DFT results

r2SCAN predicts that La2Cu4ZnSi3 (space group P-4m2) has a mean Bader basin volume (La) of 20.8 Å³, a mean Bader basin volume (Cu) of 15.1 Å³, a mean Bader basin volume (Zn) of 15.1 Å³ and a mean Bader basin volume (Si) of 18.5 Å³. r²SCAN+U predicts that Sr2TaVO6 (space group I4/m) has a bulk modulus of 173 GPa.